Calculated properties

We ran DFT-r2SCAN on Al6B2N2As5P in P1, No. 1 and found that its energy of mixing from Al3BNP3 and Al3BNAs3 in the Cm structure is -8.078 meV/atom.